{"compound": "tetragonal SrHfO3", "space_group": "I4/mcm", "system": "(100) surface, 5.7 Å film", "method": "PBEsol", "⟨d_NN⟩ [Å]": 2.081, "slab thickness between the outermost nuclei [Å]": 4.686, "min. internuclear distance [Å]": 1.920}
{"compound": "C49 TiSi2", "space_group": "Cmcm", "system": "(001) surface, 3.6 Å film", "method": "PBEsol", "⟨d_NN⟩ [Å]": 2.441, "slab thickness between the outermost nuclei [Å]": 1.971, "min. internuclear distance [Å]": 2.362}
{"compound": "monoclinic HfO2", "space_group": "P21/c", "system": "(010) surface, 5.2 Å film", "method": "PBEsol", "⟨d_NN⟩ [Å]": 1.969, "slab thickness between the outermost nuclei [Å]": 4.136, "min. internuclear distance [Å]": 1.920}
{"compound": "ScAg₂", "space_group": "I4/mmm, no. 139", "system": "(110)-oriented surface, d_slab = 12.6 Å", "method": "PBE", "⟨d_NN⟩ [Å]": 2.901, "slab thickness between the outermost nuclei [Å]": 10.09, "min. internuclear distance [Å]": 2.874}
{"compound": "Na₂MnCl₄", "space_group": "Pbam, no. 55", "system": "(010)-oriented surface, d_slab = 5.9 Å", "method": "PBEsol", "⟨d_NN⟩ [Å]": 2.525, "slab thickness between the outermost nuclei [Å]": 4.360, "min. internuclear distance [Å]": 2.420}
{"compound": "NbC", "space_group": "F4̄3m, no. 216", "system": "(110)-oriented surface, d_slab = 6.8 Å", "method": "PBE", "⟨d_NN⟩ [Å]": 2.034, "slab thickness between the outermost nuclei [Å]": 5.139, "min. internuclear distance [Å]": 2.019}
{"compound": "GaSnTe2", "space_group": "P4/mmm", "system": "(110) surface, 9.1 Å film", "method": "r2SCAN", "⟨d_NN⟩ [Å]": 2.990, "slab thickness between the outermost nuclei [Å]": 6.415, "min. internuclear distance [Å]": 2.846}
{"compound": "PtNiAl₃", "space_group": "P3m1, no. 156", "system": "(112̄0)-oriented surface, d_slab = 8.3 Å", "method": "PBE", "⟨d_NN⟩ [Å]": 2.472, "slab thickness between the outermost nuclei [Å]": 6.302, "min. internuclear distance [Å]": 2.411}
{"compound": "YCoC₂", "space_group": "Amm2, no. 38", "system": "(010)-oriented surface, d_slab = 6.8 Å", "method": "PBE", "⟨d_NN⟩ [Å]": 1.794, "slab thickness between the outermost nuclei [Å]": 5.707, "min. internuclear distance [Å]": 1.333}
{"compound": "PtNiAl₂", "space_group": "Pmn2₁, no. 31", "system": "(100)-oriented surface, d_slab = 4.1 Å", "method": "PBEsol", "⟨d_NN⟩ [Å]": 2.430, "slab thickness between the outermost nuclei [Å]": 2.297, "min. internuclear distance [Å]": 2.362}
{"compound": "Au₂Cu₅", "space_group": "C2/m, no. 12", "system": "(100)-oriented surface, d_slab = 4.4 Å", "method": "PBEsol", "⟨d_NN⟩ [Å]": 2.524, "slab thickness between the outermost nuclei [Å]": 3.567, "min. internuclear distance [Å]": 2.416}
{"compound": "BaSrCuO3", "space_group": "C2/m", "system": "(100) surface, 13.0 Å film", "method": "PBE", "⟨d_NN⟩ [Å]": 2.192, "slab thickness between the outermost nuclei [Å]": 10.52, "min. internuclear distance [Å]": 1.935}
{"compound": "AlBN₂", "space_group": "P3m1, no. 156", "system": "(112̄0)-oriented surface, d_slab = 4.3 Å", "method": "PBE", "⟨d_NN⟩ [Å]": 1.615, "slab thickness between the outermost nuclei [Å]": 3.279, "min. internuclear distance [Å]": 1.424}
{"compound": "HfOTe", "space_group": "P3m1, no. 156", "system": "(112̄0)-oriented surface, d_slab = 5.3 Å", "method": "PBEsol", "⟨d_NN⟩ [Å]": 2.225, "slab thickness between the outermost nuclei [Å]": 5.047, "min. internuclear distance [Å]": 1.960}
{"compound": "HfZr", "space_group": "R3̄m, no. 166", "system": "(101̄0)-oriented surface, d_slab = 5.5 Å", "method": "PBE", "⟨d_NN⟩ [Å]": 2.982, "slab thickness between the outermost nuclei [Å]": 4.142, "min. internuclear distance [Å]": 2.955}
{"compound": "beta-Ga2O3", "space_group": "C2/m", "system": "(100) surface, 18.2 Å film", "method": "PBE", "⟨d_NN⟩ [Å]": 1.888, "slab thickness between the outermost nuclei [Å]": 16.29, "min. internuclear distance [Å]": 1.849}